- initially clean Mo(110) with 4.8 Cl atoms added per nm², recoil ejection of MoCl2 from the surface, kick along the outward normal to the group MoCl2 as a whole with ligands that it shared with its neighbours, which has 10 Mo-Mo and 4 Cl-Mo bonds to the surface and whose Mo lies 1.82 Å below the highest atom, 0.84 nm² cell at 0 K: r²SCAN mean length of its Mo-Mo bonds to the surface before the kick 2.92 Å, mean Cl–Mo anchoring bond length, pre-kick 2.52 Å, group-internal mean Mo–Cl bond length, pre-kick 2.63 Å, net charge of the group from Bader analysis before the impulse -0.95 e, net atomic charge from Bader analysis of the Mo atom about to be kicked 0.25 e, mean Bader charge on the bonded Mo neighbors before the kick 0.11 e